{"compound": "CuAgAuZn", "space_group": "F-43m, no. 216", "method": "r2SCAN", "remark": "metallic, and in good metals electrons carry most of the heat", "electronic thermal conductivity κ_e at 300 K estimated using the Wiedemann-Franz law [W/m·K]": 130, "ratio of bulk modulus to shear modulus": 5.42, "speed of sound (longitudinal) [km s⁻¹]": 3.72, "transverse sound velocity [km s⁻¹]": 1.43, "mean sound speed [km s⁻¹]": 1.62, "T_Debye [K]": 196, "theoretical minimum κ_L [W/m·K]": 0.60}
{"compound": "Ba3GaAlGe2", "space_group": "Imm2, no. 44", "method": "r2SCAN", "remark": "metallic, and in good metals electrons carry most of the heat", "electronic thermal conductivity κ_e at 300 K estimated using the Wiedemann-Franz law [W/m·K]": 7.2, "ratio of bulk modulus to shear modulus": 1.56, "speed of sound (longitudinal) [km s⁻¹]": 3.71, "transverse sound velocity [km s⁻¹]": 2.18, "mean sound speed [km s⁻¹]": 2.42, "T_Debye [K]": 228, "theoretical minimum κ_L [W/m·K]": 0.45}
{"compound": "Ti3C2As", "space_group": "P63/mmc, no. 194", "method": "r2SCAN", "remark": "metallic, and in good metals electrons carry most of the heat", "electronic thermal conductivity κ_e at 300 K estimated using the Wiedemann-Franz law [W/m·K]": 15, "ratio of bulk modulus to shear modulus": 2.05, "speed of sound (longitudinal) [km s⁻¹]": 7.81, "transverse sound velocity [km s⁻¹]": 4.25, "mean sound speed [km s⁻¹]": 4.74, "T_Debye [K]": 613, "theoretical minimum κ_L [W/m·K]": 1.7}
{"compound": "BaPdSb2", "space_group": "Cmcm", "method": "r2SCAN+rVV10", "remark": "metallic, and in good metals electrons carry most of the heat", "r²SCAN Wiedemann-Franz electronic thermal conductivity κ_el at 300 K [W/m·K]": 20, "ratio of bulk modulus to shear modulus": 2.30, "speed of sound (longitudinal) [km s⁻¹]": 3.72, "transverse sound velocity [km s⁻¹]": 1.95, "mean sound speed [km s⁻¹]": 2.19, "T_Debye [K]": 214, "theoretical minimum κ_L [W/m·K]": 0.46}
{"compound": "Mn3Al2Ge", "space_group": "Cmmm, no. 65", "method": "r2SCAN", "remark": "metallic, and in good metals electrons carry most of the heat", "Wiedemann–Franz estimate of the electron thermal conductivity in PBEsol at 300 K [W/m·K]": 17, "ratio of bulk modulus to shear modulus": 1.32, "speed of sound (longitudinal) [km s⁻¹]": 5.98, "transverse sound velocity [km s⁻¹]": 3.67, "mean sound speed [km s⁻¹]": 4.05, "T_Debye [K]": 502, "theoretical minimum κ_L [W/m·K]": 1.3}
{"compound": "HoPtIn", "space_group": "P-62m, no. 189", "method": "r2SCAN", "remark": "metallic, and in good metals electrons carry most of the heat", "electronic thermal conductivity κ_e at 300 K estimated using the Wiedemann-Franz law [W/m·K]": 17, "ratio of bulk modulus to shear modulus": 3.20, "speed of sound (longitudinal) [km s⁻¹]": 3.60, "transverse sound velocity [km s⁻¹]": 1.69, "mean sound speed [km s⁻¹]": 1.90, "T_Debye [K]": 204, "theoretical minimum κ_L [W/m·K]": 0.51}
{"compound": "ordered W0.5Mo0.5", "space_group": "C2/m, no. 12", "method": "r2SCAN", "remark": "metallic, and in good metals electrons carry most of the heat", "electronic thermal conductivity κ_e at 300 K estimated using the Wiedemann-Franz law [W/m·K]": 130, "ratio of bulk modulus to shear modulus": 2.06, "speed of sound (longitudinal) [km s⁻¹]": 5.76, "transverse sound velocity [km s⁻¹]": 3.12, "mean sound speed [km s⁻¹]": 3.48, "T_Debye [K]": 414, "theoretical minimum κ_L [W/m·K]": 1.1}
{"compound": "Zr6AlO", "space_group": "R-3", "method": "r2SCAN", "remark": "metallic, and in good metals electrons carry most of the heat", "electronic thermal conductivity κ_e at 300 K estimated using the Wiedemann-Franz law [W/m·K]": 6.9, "ratio of bulk modulus to shear modulus": 2.60, "speed of sound (longitudinal) [km s⁻¹]": 5.27, "transverse sound velocity [km s⁻¹]": 2.66, "mean sound speed [km s⁻¹]": 2.98, "T_Debye [K]": 328, "theoretical minimum κ_L [W/m·K]": 0.80}
{"compound": "Tb2ReC2", "space_group": "Pnma, no. 62", "method": "r2SCAN", "remark": "metallic, and in good metals electrons carry most of the heat", "electronic thermal conductivity κ_e at 300 K estimated using the Wiedemann-Franz law [W/m·K]": 13, "ratio of bulk modulus to shear modulus": 1.69, "speed of sound (longitudinal) [km s⁻¹]": 4.71, "transverse sound velocity [km s⁻¹]": 2.71, "mean sound speed [km s⁻¹]": 3.01, "T_Debye [K]": 350, "theoretical minimum κ_L [W/m·K]": 0.86}
{"compound": "Sc2Ru3In", "space_group": "Cmmm, no. 65", "method": "r2SCAN", "remark": "metallic, and in good metals electrons carry most of the heat", "electronic thermal conductivity κ_e at 300 K estimated using the Wiedemann-Franz law [W/m·K]": 41, "ratio of bulk modulus to shear modulus": 2.34, "speed of sound (longitudinal) [km s⁻¹]": 5.44, "transverse sound velocity [km s⁻¹]": 2.84, "mean sound speed [km s⁻¹]": 3.17, "T_Debye [K]": 373, "theoretical minimum κ_L [W/m·K]": 0.96}
{"compound": "YNiAl5", "space_group": "P4/mmm, no. 123", "method": "r2SCAN", "remark": "metallic, and in good metals electrons carry most of the heat", "electronic thermal conductivity κ_e at 300 K estimated using the Wiedemann-Franz law [W/m·K]": 66, "ratio of bulk modulus to shear modulus": 1.33, "speed of sound (longitudinal) [km s⁻¹]": 7.06, "transverse sound velocity [km s⁻¹]": 4.33, "mean sound speed [km s⁻¹]": 4.78, "T_Debye [K]": 551, "theoretical minimum κ_L [W/m·K]": 1.3}
{"compound": "Nb2IrAl3", "space_group": "P63/mmc", "method": "r2SCAN", "remark": "metallic, and in good metals electrons carry most of the heat", "electronic thermal conductivity κ_e at 300 K estimated using the Wiedemann-Franz law [W/m·K]": 15, "ratio of bulk modulus to shear modulus": 1.73, "speed of sound (longitudinal) [km s⁻¹]": 6.34, "transverse sound velocity [km s⁻¹]": 3.62, "mean sound speed [km s⁻¹]": 4.02, "T_Debye [K]": 481, "theoretical minimum κ_L [W/m·K]": 1.2}